At the r²SCAN level, Ge2Nb2N5 (P63/mmc) shows a compression modulus of 109 GPa. According to r²SCAN+rVV10, KTl15Bi4 (P4/mmm, No. 123) has a compression modulus of 32 GPa. According to r²SCAN, Na7Sr8Mg9 (P-3m1) has a compression modulus of 17 GPa. At the r²SCAN level, MgHf2ZrN4 (P4/mmm, No. 123) shows a compression modulus of 255 GPa. At the r²SCAN+U level, Ag3Cr7O12 (P63/mcm, No. 193) shows a compression modulus of 164 GPa. According to r²SCAN+rVV10, Ta2W3GeSi9 (I4mm) has a compression modulus of 216 GPa. At the r²SCAN+rVV10 level, BiScO4 (P2/c) shows a compression modulus of 153 GPa. According to r²SCAN, ScAl2N3 (Cmc21, No. 36) has a compression modulus of 185 GPa. According to r²SCAN+rVV10, Zn2SiSe4 (I-42m, No. 121) has a compression modulus of 46 GPa. According to GGA-PBEsol, KCaAg8Au2 (Pmmm, No. 47) has a compression modulus of 79 GPa. According to r²SCAN, LiNi6RhH10 (Cmmm, No. 65) has a compression modulus of 137 GPa. According to r²SCAN+rVV10, Ga2Al7As9 (P63cm) has a compression modulus of 77 GPa. At the r²SCAN+rVV10 level, Ca2LaY5Te8 (C2/m, No. 12) shows a compression modulus of 60 GPa. At the r²SCAN+rVV10 level, TlGaAl2As4 (I-4) shows a compression modulus of 69 GPa. According to r²SCAN+U+rVV10, CuAlF5 (C2/c) has a compression modulus of 68 GPa. At the r²SCAN+rVV10 level, MgInAlS4 (P2/m, No. 10) shows a compression modulus of 41 GPa.